Calculated properties

crystal  system  functional  remark  energy above the monoclinic phase [meV per formula unit]
(Al,P)-codoped HfO$_{2}$ in the non-polar Pbcn phase, with Al on 9.38% and P on 9.38% of cation sites  0 GPa, Hf$_{26}$Al$_{3}$P$_{3}$O$_{64}$ quasirandom supercell, single configuration  r2SCAN+rVV10  not checked against measurements  107.0